Calculated properties

formula & symmetry & method & average high-frequency dielectric constant & direction-averaged n(0) \\
\hline
Rb2HOCl & P21/m & r2SCAN+D3(BJ)-ATM & 2.342 & 1.530 \\